Crystal & Symmetry & System & Method & Result \\
\hline
B20 SnRh & - & (001) surface plane, slab thickness = 5.1 Å & PET-OMat-S (machine-learned potential) & surface energy 0.92 J/m² \\
tetragonal Al$_4$CuRh & I422, no. 97 & point defect V$_{\mathrm{Cu}}$ (q = 0), 24-atom supercell & GGA-PBE & mean outward shift of the defect site's first shell of neighbours -0.040 Å; largest shift of a host atom 0.047 Å \\
TiVMnFe & P4mm & - & PET-OMat-S (machine-learned potential) & formation energy -0.33 eV per atom \\
cubic AlSc$_3$N$_4$ & Pm$\bar{3}$m, no. 221 & - & GGA-PBEsol & density 4.280 g/cm³; mean distance to the nearest neighbour 2.194 Å; lattice constant a 4.389 Å; mean distance from Sc to its 6 nearest neighbours 2.194 Å; mean distance from Al to its 6 nearest neighbours 2.194 Å \\